r2SCAN+rVV10 with PBEsol's Born charges and ε∞ run on Be-doped rock-salt MgO (4 Be replacing Mg in 16 formula units), one quasi-random cell, (001) film clamped to the lattice of NbN, space group P1, pseudocubic axes a ≤ b, single domain at 0 K and fixed strain (remark: this method missed its lab check; the rock-salt cell is far from its ideal form; the film keeps a shear from its dopants' order; r2SCAN+rVV10 misses the rise in permittivity seen in real (Be,Mg)O films) finished: average static dielectric constant = 12.5, out-of-plane static κ = 7.88, zero-frequency relative permittivity along a = 8.50, static permittivity εc = 7.88